DFT results

| crystal | system | method | remark | l = 0 component of the spin population in the atom's PAW augmentation sphere [electrons] | p component of the local spin magnetization in the PAW sphere [electrons] |
|---|---|---|---|---|---|
| amorphous In-Ga mixed oxide with a molar In-to-Ga ratio of 1:5 | O atom (neighbours Ga at 1.86 Å (which has 4 O), Ga at 1.98 Å (5 O), In at 2.17 Å (6 O); 2.86 Å from the defect) at an O vacancy with one H 3.0 Å away (charge 0; as H on metal; the missing O was bonded to 3 Ga; the metals nearest to the vacant site are Ga at 1.6 Å, Ga at 1.8 Å, Ga at 2.2 Å, Ga at 3.5 Å and Ga at 3.5 Å) | LAK on r²SCAN geometries | a learned potential made the glass; this form is never the stable one in HSE06 | 0.008 | 0.098 |
| amorphous In-Ga-Zn oxide (In:Ga:Zn = 5:1:3) | O atom (neighbours In at 2.08 Å (which has 4 O), In at 2.09 Å (5 O), In at 2.10 Å (6 O); 3.45 Å from the defect) at an O vacancy holding one H (charge 0; as H on metal; the missing O was bonded to 2 In and 2 Zn; nearest metals Zn at 2.0 Å, In at 2.1 Å, In at 2.1 Å, Zn at 3.2 Å and Zn at 3.5 Å) | HSE06 on r²SCAN geometries | a learned potential made the glass; it may ionize in a larger cell; this form is never the stable one in HSE06 | 0.006 | 0.042 |